Computed values

Within HSE06-D3(BJ)//r2SCAN+rVV10, the reaction H* + H* → H2(g) (recombinative desorption; both atoms leave one Si atom) with both atoms from the first of two neighbouring top atoms that aren't dimerised (SiH-H and SiH-H) on hydrogen-terminated Si(001)-2×1 surface, in-plane strain +1.5% (positive = tensile) (2.44 nm² surface cell) (remark: r2SCAN+rVV10 missed its lab check on barriers; includes a rearrangement after desorption) is found to have an overall energy barrier including desorption (largest rise from any state to a later one) of 1.99 eV.